[r2SCAN+rVV10] triclinic Mo2SiO7 in P1: cell volume per atom = 13 Å^3/atom
[r²SCAN] rhombohedral Co2Rh4Be3Al2 in R-3m: E_form = -0.6 eV/atom
[r2SCAN+rVV10] orthorhombic BiMoSbSe5 in Pbam: cell volume per atom = 26 Å^3/atom
[r²SCAN] trigonal BaMn3S4 in P3121: cell volume per atom = 24 Å^3/atom